Calculated properties

r2SCAN meta-GGA run on In-Ga-Zn oxide (amorphous, 2:1:1 metal atomic ratio), O atom (bonded to 2 In, 1 Ga and 1 Zn at 1.80 to 2.53 Å), quenched structure 4, no defects (remark: such values missed their lab check; a learned potential made the glass) finished: quadrupole coupling C_Q of ¹⁷O = 4.24 MHz, field-gradient asymmetry η = 0.67
r2SCAN meta-GGA run on amorphous In-Ga mixed oxide with a molar In-to-Ga ratio of 1:1, O atom (bonded to 2 In and 1 Ga; to 2 In and 2 Ga without the defect; 3.46 Å from the defect) at interstitial H (charge -1; as a hydroxyl; nearest metals In at 2.4 Å, Ga at 2.5 Å, In at 2.5 Å, In at 2.7 Å and Ga at 3.0 Å) (remark: such values missed their lab check; a learned potential made the glass; metals trap two of the electrons, and in HSE06 such forms are almost never as stable as charge +1; includes a lasting rearrangement of the glass) finished: quadrupole coupling C_Q of ¹⁷O = 4.33 MHz, field-gradient asymmetry η = 0.38